We ran r2SCAN+rVV10//rev-vdW-DF2 on the reaction SiH3N(CH3)2* → N(CH3)2* + SiH3* on Si-terminated IrSi(011) (axes b < a < c) precovered with 7.6 Si per nm² (1.57 nm² cell) (remark: the same calculation in rev-vdW-DF2 missed its lab check on clean surfaces' barriers) and found that its transition-state energy relative to the adsorbed reactant is 0.42 eV and its E_TS relative to the gas-phase reactant is -0.67 eV.